Simulation summary

Ba$_3$PSb (#59) by TASK => threshold energy for strong absorption (10 per micrometer) 2.602 eV, reflectance R at λ = 589 nm 24.05 %, index of refraction n for 589 nm light 2.922, extinction coefficient at 589 nm 0.088, index of refraction n for 193 nm light 1.534, extinction coefficient at 193 nm 1.692